First-principles data

- monoclinic calcium lanthanum titanium phosphide (CaLa2TiP4) in P2/m: DFT (r2SCAN) theoretical bandgap 0.00 eV
- cubic rubidium cadmium chloride: DFT (r2SCAN) crystal density 3.553 g/cm³, average nearest-neighbor distance 2.826 Å, unit-cell edge length a 5.219 Å, Cd-site bond length averaged over the 6 nearest neighbours 2.610 Å
- orthorhombic intermetallic Nb4AlGa in Cmmm: DFT (LDA) DOS within ~0.2 eV of EF 0.992 states/eV per atom
- CsLiO2 in C2/c: GW (G₀W₀@r2SCAN) (remark: doubtful: the k-points may have missed a band edge, or a crossing of bands) theoretical bandgap 5.10 eV